Calculated properties

Ba2HgS5 (Pnma); DFT-PBE; formation energy: -1.2 eV atom⁻¹